First-principles data

When trigonal Nb₂Mo₂CN₃ (P3m1) (+1.2% strain applied along the [0001] axis) is calculated with r2SCAN+rVV10, the DOS within ~0.2 eV of E_F is 0.343 states/eV per atom.

When InSiS3 (P-31m) is calculated with MACE-MPA-0+D3(BJ) (machine-learned potential), the average volume per atom is 21.6 Å³ per atom.

We ran r2SCAN meta-GGA on AgLiZnGeTe4 (I-4) and found that its heat of formation is -0.40 eV/atom.

We ran DFT-LDA on trigonal Ti₃Ru₃C₄ (P3m1) (remark: doubtful: it includes the strain energy of another functional's geometry) and found that its heat of formation is 0.03 eV/atom.

We ran GGA-PBEsol on monoclinic Au₃POSe₃ (Cm) and found that its average volume per atom is 24.3 Å³ per atom.

We ran mTASK on triclinic C₃₂H₃₄N₂O₂S₂ (P1̄) (under an applied pressure of 1.5 GPa) (remark: doubtful) and found that its conduction-band effective mass is 2.38 m0.

We ran PET-MAD-S 1.6 (machine-learned potential) on tetragonal Pt₄Cu₃ (I4/mmm) (remark: without LO-TO splitting) and found that its top zone-centre optical mode is 239 1/cm.

When NaO2Cl (Cmcm) is calculated with DFT-LDA (remark: without LO-TO splitting), the top zone-centre optical mode is 791 1/cm.